First-principles data

Q: What does r²SCAN give for CaNiSb2 in P4/nmm (remark: doubtful)?
A: The near-Fermi-level density of states (DOS, window half-width ≈ 0.2 eV) is 0.497 states/eV per atom.

Task: estimate the HSE06 result for a (110) film of Rh4Pt5 (about 12 Å thick ({100} on the underlying cubic axes), with Ir for the outermost Pt).
Answer: near-Fermi-level density of states (DOS, window half-width ≈ 0.2 eV) 1.017 states/eV per atom